Calculated properties

PBEsol predicts that Pd₆Ge₂As [P6̄2m] has a compression modulus of 170 GPa.
PBEsol gives Co substituting for Si in diamond cubic Si [Fd-3m] (1 in 32) a total spin moment m_s of the cell of 0.998 μ_B and a maximum local spin moment of 0.462 μ_B.
PBEsol gives an Ir_Pt center (site 2 of 4) in Sn₂Pt₉Sb [P4/mmm] (1 in every 18 substituted) a substitutional energy of 0.51 eV.
HSE06 predicts that Cu substituting for Au (next to 11 Au and 1 Ir) in IrAu8 [I4/mmm] (6.25% Cu) has an electronic density of states near the Fermi level (within about 0.4 eV) of 0.384 states/eV per atom.
r2SCAN gives a V_P[0] center (site 3 of 5) in Ba₂P₇Br [P2₁/m] (40-atom supercell) a mean outward NN displacement Δr around the defect of -0.207 angstrom and a maximum host-atom displacement of 0.676 angstrom.
WC predicts that the (112̄0) facet of NiPdCo₄ [P6̄m2] (7.6 Å slab) has an electron work function of 4.21 eV.
HSE06 gives Hf substituting for Zr in ScZrRh2 [Fm-3m] (1 in 8) an electronic density of states near the Fermi level (within about 0.4 eV) of 0.613 states/eV per atom.
HSE06 gives the (112̄0) facet of Nb₂Ti₂C₃N [R3̄m] (6.2 Å slab) a computed energy band gap of 0.00 eV.
MS-PBEl gives a Cu_Pt center in Zn₄AuPtLa₂ [Amm2] (1 in every 4 substituted) an electronic density of states near the Fermi level (within about 0.4 eV) of 0.555 states/eV per atom.
TM gives a Pt_Y center in AlB2-type YB₂ [P6/mmm] (1 in every 18 substituted) (remark: doubtful: it includes the strain energy of another functional's geometry) a substitutional energy of 1.97 eV.
LDA predicts that NbTiSi₄ [C2/m] has an electronic density of states near the Fermi level (within about 0.4 eV) of 0.426 states/eV per atom.
PBEsol predicts that the (100) facet of Co₃Si [I4/mmm] (5.3 Å slab) has a surface formation energy of 2.81 J/m2.
r2SCAN predicts that GaIn₂BNP₃ [P1] has a ρ_calc of 4.933 g cm⁻³, a mean distance to the closest neighbouring atom of 1.968 angstrom, a lattice parameter a of 5.289 angstrom, a lattice constant b of 5.308 angstrom, a lattice parameter c of 6.135 angstrom and an average distance between each Ga atom and its closest neighbour of 1.998 angstrom.
SOGGA predicts that Ir2RhCo3 [P3m1] has a computed energy band gap of 0.00 eV.
HSE06+D3(BJ) gives a neutral Sb vacancy (site 5 of 5) in BiSb5Se2Te7 [P3m1] (45-atom cell) (remark: doubtful: the k-mesh, or the interpolation on it, may be too coarse) a computed largest spacing between adjacent energy levels near the Fermi level of 0.417 eV.
PBEsol+SOC predicts that CoUGe [Pnma] has an electronic density of states near the Fermi level (within about 0.4 eV) of 1.713 states/eV per atom, a maximum local spin moment of 1.008 μ_B and a largest single-atom μ_orb (magnitude) of 0.891 μ_B.
WC predicts that an Y_Sc center (next to 1 Fe, 6 Sc and 7 Zn) in Zn₅FeSc₆ [C2/m] (1 in every 12 substituted) (remark: doubtful: it includes the strain energy of another functional's geometry) has a substitutional energy of 0.28 eV.
PBEsol predicts that the (110) surface of Ni4Si [I4/m] (7.7 Å film) has a surface formation energy of 2.78 J/m2.
r2SCAN gives the (010) surface of TaNi4Ga [C2/m] (7.8 Å film) an electronic density of states near the Fermi level (within about 0.2 eV) of 0.742 states/eV per atom.
HSE06 gives the (110) facet of ZnRhRuTi [F4̄3m] (4.3 Å slab) an electron work function of 4.47 eV.
HSE06 predicts that a Ti_Al[0] center (next to 4 Al, 4 Nb and 4 Ti) in Al₄RuNbTi₂ [Pmmm] (32 atoms per supercell, pure elements as reference) (remark: doubtful: it includes the strain energy of another functional's geometry) has a formation energy of 0.75 eV.
mTASK gives CsBr2F [P4/mmm] an electron effective mass of 0.51 m_e.
SevenNet-l3i5 (machine-learned potential) predicts that a Zn_Mg center in Ce₂MgSi₂ [P4/mbm] (1 in every 6 substituted) has a substitutional energy of 0.19 eV.
MACE-MPA-0 (machine-learned potential) gives Mg substituting for In (site 1 of 3) in Sc2In3GaN6 [P3m1] (1 in 9) a substitutional energy of -2.57 eV.
r2SCAN gives GaNi₅Se₈ [I4̄m2] a lattice parameter a of 7.146 angstrom and a lattice parameter c of 10.11 angstrom.
PBEsol predicts that the (101) facet of ordered W₀.₁Mo₀.₉ [P4/mmm] (9.2 Å slab) has a surface formation energy of 3.57 J/m2.
HSE06 predicts that the (010) facet of ordered GeSe₀.₅Te₀.₅ [Cm] (8.1 Å slab) has an ionization potential of 5.16 eV.
LDA gives Ga₃Co₄Ge [P4/mmm] an electronic density of states near the Fermi level (within about 0.2 eV) of 0.676 states/eV per atom, a spin polarisation near the Fermi level of 16.97 % and a maximum local spin moment of 0.476 μ_B.
LDA gives Ge substituting for As in SrAuAs [P63/mmc] (1 in 8) a computed gap between the highest occupied and lowest unoccupied levels of 0.000 eV.
PBEsol gives the (010) facet of Y₂Fe₂CSn₂ [C2/m] (10.1 Å slab) a total magnetic moment per atom of 0.17 μB/atom.
PBEsol gives the (112̄0) facet of GaZnAg₂Ca₄ [R3̄m] (10.3 Å slab) an electron work function of 3.04 eV.
r2SCAN gives a V_F[0] center (site 1 of 2) in LiH₂AsOF₆ [Imma] (44-atom supercell) a total spin moment m_s of the cell of 1 μ_B.